amorphous indium zinc oxide (In:Zn = 1:3 in atomic ratio) with interstitial oxygen (charge -1, with O bonded to Zn at 1.92 Å, Zn at 1.98 Å, Zn at 2.15 Å, Zn at 2.48 Å) was studied in r2SCAN (remark: a learned potential made the glass; a lower form of another sort isn't counted), where its AIM charge q(O) of that atom equals -1.08 e.